Computed values

| compound | space group | system | functional | result |
|---|---|---|---|---|
| Ce3N6Ta2 | I4/mmm, #139 | - | r2SCAN | formation energy from the elements -1.6 eV atom⁻¹ |
| B4P4W11 | P-4m2, #115 | - | r2SCAN | formation energy from the elements -0.2 eV atom⁻¹ |
| Cl2N4Tc | I4/mmm, #139 | - | r2SCAN+rVV10 | largest atomic magnetic moment 0.51 Bohr magnetons; magnetic polarization J 0.00 T; magnitude of the spin polarisation P at the Fermi energy 0.0 %; energy gain of the FM state over the most stable alternative spin configuration -6 meV per magnetic atom |
| Cs2Mn2S4V | Ibam, #72 | - | r2SCAN+rVV10 | density 4.02 g/cm3; decomposition energy ΔE_d (compound minus competing phases) 68 meV/atom; cohesive energy 4.14 eV atom⁻¹ |
| AlAs2KZn | P3m1, #156 | - | r2SCAN+rVV10 | volume 23 Å³ per atom |
| LiMn4Sb3 | I-4m2 | - | r2SCAN+rVV10 | density 5.00 g/cm3; cohesive energy 3.20 eV atom⁻¹ |
| O7Rb2Tl4 | P-31m, #162 | - | r2SCAN | net magnetization 0.0 μB/atom |
| AsClCo2O4 | P21/m, #11 | - | r2SCAN+U | formation energy from the elements -1.4 eV atom⁻¹ |
| LaSbSm | I4/mmm, #139 | - | r2SCAN | formation energy from the elements -1.0 eV atom⁻¹ |
| AlMgTh | I4/mmm, #139 | spin-restricted | r2SCAN | bulk modulus B 63 GPa |
| NiCoF6 | C2/m | - | r2SCAN+U | calculated energy band gap 1.1 eV |
| LiY2CuTe4 | Pmc21 | - | r2SCAN | density 5.31 g/cm3; decomposition energy ΔE_d (compound minus competing phases) 47 meV/atom; cohesive energy 4.11 eV atom⁻¹ |
| FeFrO6Sn2 | P-1, #2 | double counting: following, kelvin: 600 | PBEsol+DMFT at 600 K, paramagnetic | energy gap from paramagnetic DMFT 3.0 eV; maximum single-axis long-lived local moment of the paramagnetic phase from DMFT 4.7 Bohr magnetons; largest instantaneous local magnetic moment along one axis from DMFT 4.76 Bohr magnetons |
| CdFr2Po4Sn | C2, #5 | - | r2SCAN | volume 48 Å³ per atom |
| BiF6K3 | R3, #146 | - | HSE06 with spin-orbit coupling | calculated energy band gap 5.6 eV |
| Al6CoNi | Pmc21, #26 | - | r2SCAN | formation energy from the elements -0.4 eV atom⁻¹ |
| Be2MnO3 | Cmc21, #36 | - | HSE06 | calculated min. direct gap 5.29 eV |
| KO8P2Ta | P-3, #147 | - | r2SCAN | bulk modulus B 19 GPa |
| FK2ScTe2 | P63/mmc, #194 | - | r2SCAN+rVV10 | net magnetization 0.0 μB/atom |
| AsK2 | R-3m, #166 | - | HSE06 | volume 34 Å³ per atom |
| AlBiO3 | R-3, #148 | - | r2SCAN+rVV10 | shear modulus G 37 GPa; Young's modulus of elasticity 88 GPa |
| Ir2PoI5 | P1 | no spin | r2SCAN+rVV10 | calculated energy band gap 1.0 eV |
| CsCl-type TlY | - | - | r2SCAN | net magnetization 0.0 μB/atom |
| B6Y | Pm-3m, #221 | - | PBE | net magnetization 0.0 μB/atom |